Calculated properties

compound  space group  system  method  result
tetragonal AgO2Sr  P4/mmm, no. 123  +0.8% uniaxial deformation along [001]  HSE06  lowest optical phonon at the zone centre (negative if imaginary) 99.49 cm⁻¹
rhombohedral CaCl6GeNa2  R3, no. 146  -  r2SCAN  lattice constant a 6.927 Å; lattice constant c 18.55 Å; density 2.400 g/cm³; mean distance to the nearest neighbour 2.702 Å; shortest distance from Ge to its first shell of neighbours 2.680 Å; longest distance from Ge to its first shell of neighbours 2.694 Å